First-principles data

crystal	case	theory	remark	result
Hf-doped rutile TiO2 (1 Hf replacing Ti in 8 formula units)	(110) epi layer, fully strained to SnO2, sp. gr. C1m1	r²SCAN+rVV10	not checked against measurements; functionals give different space groups; for one orientation of the dopants	effective coordination number of Hf 6; largest displacement of Hf from its ideal site 0.07 Å; largest displacement of O from its ideal site 0.21 Å
tetragonal (P42/nmc) HfO2 with uncompensated vacancies on 4.69% of the O sites	stress-free, Hf32O61 cell	r²SCAN+rVV10	-	effective coordination number of Hf 6.3; mean bond length of Hf 2.136 Å; effective coordination number of O 3.3; mean bond length of O 2.136 Å
monoclinic (P21/c) Hf0.5Zr0.5O2 with uncompensated vacancies on 6.25% of the O sites	stress-free, one quasi-random Hf16Zr16O60 cell	r²SCAN+rVV10	-	effective coordination number of Hf 6.7; mean bond length of Hf 2.128 Å; effective coordination number of Zr 6.0; mean bond length of Zr 2.135 Å; effective coordination number of O 3.4; mean bond length of O 2.132 Å
antipolar orthorhombic Pbca HfO2	film constrained in plane to the (111) net of the polar phase, biaxially strained by -3%, in its own energetically favored orientation	r²SCAN+rVV10	-	effective coordination number of Hf 6.8; mean bond length of Hf 2.111 Å; effective coordination number of O 3.4; mean bond length of O 2.110 Å
antipolar orthorhombic Pbca Hf0.5Zr0.5O2	epitaxial constraint: polar phase (001), biaxial strain -2%, orientation of lowest energy for this phase, 1 SQS, Hf16Zr16O64	r²SCAN+rVV10	-	effective coordination number of Hf 6.8; mean bond length of Hf 2.137 Å; effective coordination number of Zr 6.8; mean bond length of Zr 2.148 Å; effective coordination number of O 3.4; mean bond length of O 2.140 Å
monoclinic Hf0.25Zr0.75O2 (P21/c) with uncompensated O vacancies on 4.69% of O sites	zero pressure, one Zr24Hf8O61 SQS	r²SCAN+rVV10	-	effective coordination number of Hf 6.8; mean bond length of Hf 2.130 Å; effective coordination number of Zr 6.3; mean bond length of Zr 2.136 Å; effective coordination number of O 3.4; mean bond length of O 2.135 Å
perovskite SrHfO3	(001) film at -3% biaxial strain, space group I4/mcm	r²SCAN+rVV10	not checked against measurements	effective coordination number of Hf 6; largest displacement of Hf from its ideal site 0.00 Å; largest displacement of O from its ideal site 0.50 Å
periodic (100) heterostructure of rutile-structured TiO2 and HfO2	stacking: 3/1 cation planes, applied stress: none, space group: P2	r²SCAN+rVV10	not checked against measurements	effective coordination number of Hf 6; largest displacement of Hf from its ideal site 0.00 Å; largest displacement of O from its ideal site 0.09 Å
perovskite-type SrHfO3 in which aluminum replaces 1 of the hafnium atoms and fluorine replaces 1 of the oxygen atoms in 8 formula units	space group P1, fully optimized lattice, most stable atomic arrangement found	r²SCAN+rVV10	not checked against measurements	effective coordination number of Hf 5.9; largest displacement of Hf from its ideal site 0.14 Å; mean bond length of Al 1.941 Å; shortest bond of Al 1.864 Å; effective coordination number of Al 5.8; largest displacement of Al from its ideal site 0.11 Å
polar orthorhombic Hf0.75Zr0.25O2 (space group Pca2₁)	zero pressure, one Hf24Zr8O64 SQS	r²SCAN+rVV10	-	effective coordination number of Hf 6.8; mean bond length of Hf 2.133 Å; effective coordination number of Zr 6.8; mean bond length of Zr 2.144 Å; effective coordination number of O 3.4; mean bond length of O 2.134 Å
8-formula-unit anatase TiO2 supercell with 1 Hf substituted for Ti	P-42m, stress-free	r²SCAN+rVV10	not checked against measurements	effective coordination number of Hf 5.9; largest displacement of Hf from its ideal site 0.00 Å; largest displacement of O from its ideal site 0.11 Å
wurtzite Al0.75Sc0.25N co-doped with Mg (2.08% of cation sites) and Hf (2.08% of cation sites)	zero pressure, one Al34Sc12HfMgN48 SQS	r²SCAN+rVV10	-	effective coordination number of Hf 4.0; mean bond length of Hf 2.054 Å; effective coordination number of N 3.8; mean bond length of N 1.935 Å
Mg+Hf co-substituted Al0.67Sc0.33N in the zinc blende structure (cation site fractions: Mg 2.08%, Hf 2.08%)	zero pressure, one Al30Sc16HfMgN48 SQS	r²SCAN+rVV10	-	effective coordination number of Hf 4.0; mean bond length of Hf 2.039 Å; effective coordination number of N 3.8; mean bond length of N 1.956 Å
O-deficient t-Hf0.25Zr0.75O2 (P42/nmc) with 3.12% of O sites vacant and uncompensated	zero pressure, one Zr24Hf8O62 SQS	r²SCAN+rVV10	-	effective coordination number of Hf 6.5; mean bond length of Hf 2.135 Å; effective coordination number of Zr 6.5; mean bond length of Zr 2.157 Å; effective coordination number of O 3.3; mean bond length of O 2.151 Å
monoclinic Hf0.5Zr0.5O2 (P21/c) with uncompensated O vacancies on 1.56% of O sites	epitaxial constraint: polar phase (111), biaxial strain 0%, orientation of lowest energy for this phase, 1 SQS, Hf16Zr16O63	r²SCAN+rVV10	the monoclinic phase is strongly distorted	effective coordination number of Hf 6.3; mean bond length of Hf 2.118 Å; effective coordination number of Zr 6.0; mean bond length of Zr 2.127 Å; effective coordination number of O 3.2; mean bond length of O 2.126 Å
P21/c HfO2 with N substituting on 6.25% of anion sites, charge-balanced by O vacancies at 3.12% site concentration	fully relaxed Hf32O58N4 supercell	r²SCAN+rVV10	-	effective coordination number of Hf 6.6; mean bond length of Hf 2.125 Å; effective coordination number of O 3.4; mean bond length of O 2.127 Å; effective coordination number of N 3.8; mean bond length of N 2.117 Å
vacancy-compensated N-doped tetragonal Hf0.5Zr0.5O2 (P42/nmc), with N on 3.12% of anion sites and vacancies on 1.56% of O sites	zero pressure, one Hf16Zr16O61N2 SQS	r²SCAN+rVV10	-	effective coordination number of Hf 6.6; mean bond length of Hf 2.138 Å; effective coordination number of Zr 6.7; mean bond length of Zr 2.160 Å; effective coordination number of O 3.4; mean bond length of O 2.148 Å
a (001) superlattice of rutile TiO2 and HfO2	2 and 2 cation planes in turn, stress-free, space group I-4	r²SCAN+rVV10	not checked against measurements; functionals give different space groups	effective coordination number of Hf 6; largest displacement of Hf from its ideal site 0.03 Å; largest displacement of O from its ideal site 0.09 Å
vacancy-compensated N-doped tetragonal Hf0.5Zr0.5O2 (P42/nmc), with N on 6.25% of anion sites and vacancies on 3.12% of O sites	zero pressure, one Hf16Zr16O58N4 SQS	r²SCAN+rVV10	-	effective coordination number of Hf 6.6; mean bond length of Hf 2.137 Å; effective coordination number of Zr 6.8; mean bond length of Zr 2.166 Å; effective coordination number of O 3.4; mean bond length of O 2.150 Å
O-deficient t-HfO2 (P42/nmc) with 3.12% of O sites vacant and uncompensated	pseudomorphic to the polar phase's (001) plane biaxially strained by 0%, adopting its own minimum-energy orientation, Hf32O62 cell	r²SCAN+rVV10	-	effective coordination number of Hf 6.2; mean bond length of Hf 2.131 Å; effective coordination number of O 3.2; mean bond length of O 2.131 Å
defective SrHfO3 in the perovskite structure with 1 O vacancy and 2 Hf-site Al per 8 f.u.	lowest arrangement found, stress-free, space group Amm2	r²SCAN+rVV10	not checked against measurements	effective coordination number of Hf 6; largest displacement of Hf from its ideal site 0.02 Å; mean bond length of Al 1.875 Å; shortest bond of Al 1.785 Å; effective coordination number of Al 4.9; largest displacement of Al from its ideal site 0.23 Å
rock salt AlN with Hf on 6.25% of the cation sites and compensating vacancies on 2.08% of the cation sites	stress-free, one quasi-random Al44Hf3N48 cell	r²SCAN+rVV10	-	effective coordination number of Hf 5.8; mean bond length of Hf 2.118 Å; effective coordination number of Al 5.9; mean bond length of Al 2.027 Å; effective coordination number of N 5.8; mean bond length of N 2.032 Å
Hf-doped rutile TiO2 (1 Hf replacing Ti in 8 formula units)	(110) film clamped to the lattice of IrO2, space group Imm2	r²SCAN+rVV10	not checked against measurements; functionals give different space groups; for one orientation of the dopants	effective coordination number of Hf 5.8; largest displacement of Hf from its ideal site 0.08 Å; largest displacement of O from its ideal site 0.10 Å
perovskite-phase CdHfO3	R3c, stress-free	r²SCAN+rVV10	not checked against measurements	effective coordination number of Hf 5.9; largest displacement of Hf from its ideal site 0.14 Å; largest displacement of O from its ideal site 0.60 Å